First-principles data

[RPBE//r2SCAN+rVV10] bare Si(100)-p(2×2), buckled-dimer reconstruction, reaction MoCl5 → MoCl4* + Cl* (dissociative adsorption), 1.18 nm² cell (remark: not checked against measurements; an electron probably moves on adsorption; the surface has already gained unpaired spins): E_ads before reaction (negative = bound) = -2.30 eV
[HSE06-D3(BJ)//r2SCAN+rVV10 with a ωB97M-V cluster correction] a-SiO2 at a surface coverage of 4.1 OH/nm², reaction O-H* + SiH3Me → O-SiH2Me* + H2 (first ligand exchange), 1.45 nm² cell (remark: not checked against measurements; one patch of a glass that a learned potential made): adsorption energy E_ads of the reactant (negative = exothermic) = -0.57 eV, ΔE from infinitely separated reactants to infinitely separated products = -1.13 eV, reaction energy ΔEr before product desorption, referenced to the separated reactants = -1.19 eV, desorption energy of the gas-phase product = 0.05 eV